Calculated properties

Task: estimate the r²SCANh+SOC result for cubic Ra<sub>2</sub>LuBiO<sub>6</sub> [No. 225].
Answer: calculated band gap 2.89 eV